First-principles data

tetragonal SrMg2Ir2 (I4/mmm, no. 139) was studied in HSE06, where its calculated band gap with SOC equals 0.00 eV.
orthorhombic La2GeN (Cmcm, no. 63) was studied in r2SCAN, where its enthalpy of formation equals -1.14 eV/atom.
monoclinic La7Pt5 (C2/m, no. 12) was studied in r2SCAN, where its calculated VBM–CBM gap equals 0.00 eV.
Cs2Rb2HgSb2 (R-3m) was studied in r²SCAN+rVV10, where its Rb quadrupolar coupling magnitude equals 17.7 MHz, its highest nuclear quadrupole resonance frequency of rubidium equals 8.84 MHz, its Vzz(Sb) equals 23.1 ×10²¹ V/m², its EFG asymmetry (Sb) equals 0.00, its Sb quadrupolar coupling magnitude equals 303 MHz and its highest nuclear quadrupole resonance frequency of antimony equals 90.8 MHz.